{"formula": "NiAlTaO6", "sg": "P-31m", "xc": "r2SCAN+U", "heat of formation [eV/atom]": -2.39}
{"formula": "PdTiS2", "sg": "C2/m", "xc": "r2SCAN+rVV10", "heat of formation [eV/atom]": -1.14}
{"formula": "Pd3Pb2As", "sg": "Cmc21", "xc": "r²SCAN", "heat of formation [eV/atom]": -0.36}
{"formula": "zinc oxide", "sg": "P42/mcm", "xc": "r²SCAN", "heat of formation [eV/atom]": -1.22, "observed": "ZnO (P63mc): formation enthalpy = -85 kcal/mol (298 K)"}
{"formula": "Ir2VO7", "sg": "P-1", "xc": "r2SCAN+rVV10", "heat of formation [eV/atom]": -1.43}
{"formula": "MgSn2P2", "sg": "R-3m", "xc": "r2SCAN+rVV10", "heat of formation [eV/atom]": -0.25}
{"formula": "Cr3Mn3In2", "sg": "P4mm", "xc": "r²SCAN", "heat of formation [eV/atom]": 0.04}
{"formula": "Y2Zn2O5", "sg": "C2/m", "xc": "r²SCAN", "heat of formation [eV/atom]": -2.75}
{"formula": "Mg2FeGaMo2O8", "sg": "Pmma", "xc": "r2SCAN+U", "heat of formation [eV/atom]": -2.27}
{"formula": "Na2CuO2", "sg": "C2/m", "xc": "r2SCAN+U", "heat of formation [eV/atom]": -1.20}
{"formula": "MgZnBe4N4", "sg": "P-3m1", "xc": "r²SCAN", "heat of formation [eV/atom]": -0.97}
{"formula": "MgCoS2", "sg": "Pmn21", "xc": "r2SCAN+rVV10", "heat of formation [eV/atom]": -1.08}